Computed values

formula	system	theory	Bader charge of the reacting Ag atom at the transition state [e]	Bader charge of the reacting O atom at the transition state [e]	Bader charge of the reacting H atom at the transition state [e]
bare Ag(111)	reaction H2O → OH* + H* (dissociative adsorption), 1.15 nm² cell	r²SCAN+rVV10	0.14	-1.12	0.06